Ce<sub>2</sub>SeF<sub>4</sub> (space group R-3m, No. 166)
functional: hybrid DFT (HSE06)
theoretical band gap: 3.93 eV

NbCo (space group Pnma, No. 62)
functional: DFT (r2SCAN)
theoretical band gap: 0.00 eV

CrMn<sub>2</sub>Ir (space group P4/mmm, No. 123)
functional: DFT (r2SCAN)
theoretical band gap: 0.00 eV

Sb(TeO<sub>3</sub>)Cl (space group Pnma, No. 62)
functional: hybrid DFT (HSE06)
theoretical band gap: 4.48 eV

K<sub>2</sub>NiTeO<sub>6</sub> (space group R3, No. 146)
functional: hybrid DFT (HSE06)
theoretical band gap: 3.10 eV

empressite (AgTe)
functional: r²SCAN+rVV10
theoretical band gap: 0.54 eV
lab value: band gap = 0.73 eV (orthorhombic)

Cu6ScO8I (space group Fm-3m)
functional: hybrid DFT (HSE06)
theoretical band gap: 0.00 eV

Sr<sub>4</sub>Cu<sub>2</sub>O<sub>7</sub> (space group P2<sub>1</sub>/c, No. 14)
functional: hybrid DFT (HSE06)
theoretical band gap: 2.17 eV

Pb<sub>2</sub>CuPaS<sub>5</sub> (space group Cmc2<sub>1</sub>, No. 36)
functional: hybrid DFT (HSE06)
theoretical band gap: 1.72 eV

NiPd<sub>2</sub>Se<sub>4</sub> (space group C2/m, No. 12)
functional: hybrid DFT (HSE06)
theoretical band gap: 0.00 eV

Cs2GaTiS4 (space group Fddd)
functional: hybrid DFT (HSE06)
theoretical band gap: 2.18 eV

Cu<sub>2</sub>VTe<sub>3</sub> (space group P2<sub>1</sub>/m, No. 11)
functional: hybrid DFT (HSE06)
theoretical band gap: 0.00 eV

antimony sulfochloride (space group Pnma, No. 62)
functional: hybrid DFT (HSE06)
theoretical band gap: 2.32 eV

Li<sub>2</sub>CaZrF<sub>8</sub> (space group I-4, No. 82)
functional: DFT (r2SCAN)
theoretical band gap: 6.95 eV

AgCrF<sub>4</sub> (space group Pmna, No. 53)
functional: hybrid DFT (HSE06)
theoretical band gap: 4.40 eV

ZnCr<sub>3</sub>(SO<sub>4</sub>)<sub>6</sub> (space group R3, No. 146)
functional: hybrid DFT (HSE06)
theoretical band gap: 0.76 eV